GeRh3Sr2(20-25) (R-3m); r2SCAN; vacuum work function: 2.9 eV
CoIr2(110) (Immm); r2SCAN; vacuum work function: 5.3 eV
AcIr2Zn4(100) (P4_2/mnm); r2SCAN; vacuum work function: 2.7 eV
CuHf6N4(01-12) (P-3m1); r2SCAN; vacuum work function: 3.5 eV
B2Mo3(111) (P4/mbm); r2SCAN; vacuum work function: 4.8 eV
CuHf2Si4(041) (Cmcm); PBEsol; vacuum work function: 4.8 eV
Fe2Mn3(11-20) (R-3m); r2SCAN; vacuum work function: 3.8 eV
TiTaC (C2/m), (31-1) surface; r2SCAN; vacuum work function: 4.5 eV
SrRh2P2 (I4/mmm), (105) surface; r2SCAN; vacuum work function: 3.2 eV
AlGa2Mn5(114) (I4/mmm); r2SCAN; vacuum work function: 4.5 eV
Sb3Se2Te2(40-1) (C2/m); r2SCAN+rVV10; vacuum work function: 4.3 eV
AlB2-type B2Zr(10-11) (P6/mmm); r2SCAN+rVV10; vacuum work function: 4.2 eV [observed: B2Zr (P6/mmm): work function = 3.7 eV (probably effective work function, type uncertain, thermionic emission)]